Calculated properties

With r²SCAN with a full core hole, we obtain for an O atom (neighbours Ga at 1.84 Å (which has 4 O), Zn at 2.02 Å (4 O), In at 2.18 Å (5 O), Zn at 2.20 Å (5 O)) in a-InGaZnO4 model prepared by cooling at 3 K/ps (sample 5, generated by quenching, no defect introduced, smeared by 1 eV, energy axis anchored to the peak position measured for ZnO) (remark: not checked against measurements; a learned potential made the glass) an O K-edge σ_abs at peak 1 of 2 of 1.13 Mb and an oxygen K-edge photoabsorption cross section at peak 2 of 2 of 0.71 Mb.